{"formula": "Ag2CdSe2", "sg": "Cmc21, #36", "xc": "r²SCAN+rVV10", "net moment [μB/atom]": 0.00}
{"formula": "YB", "sg": "Cmcm, #63", "xc": "r²SCAN", "net moment [μB/atom]": 0.00}
{"formula": "CsKFe4O7", "sg": "P63mc", "xc": "HSE", "net moment [μB/atom]": 0.00}
{"formula": "AuIn2", "sg": "R-3m, #166", "xc": "r²SCAN", "net moment [μB/atom]": 0.00}
{"formula": "NiBe8B", "sg": "R3m, #160", "xc": "r²SCAN", "net moment [μB/atom]": 0.00}
{"formula": "BaLa2ZnO5", "sg": "I4/mcm", "xc": "GGA-PBE", "net moment [μB/atom]": 0.00}
{"formula": "Na2AuP", "sg": "Cmcm, #63", "xc": "r²SCAN+rVV10", "net moment [μB/atom]": 0.00}
{"formula": "cubic perovskite CsHgF3", "sg": "Pm-3m, #221", "xc": "HSEsol", "net moment [μB/atom]": 0.00}
{"formula": "NaV4O10", "sg": "P21/m, #11", "xc": "r²SCAN+U", "net moment [μB/atom]": 0.07}
{"formula": "CoTeO4", "sg": "I41md, #109", "xc": "r²SCAN+U+rVV10", "net moment [μB/atom]": 0.00}
{"formula": "sodium carbide", "sg": "P63/mmc, #194", "xc": "r²SCAN", "net moment [μB/atom]": 0.00}
{"formula": "LiCaAs", "sg": "P63/mmc, #194", "xc": "r²SCAN", "net moment [μB/atom]": 0.00}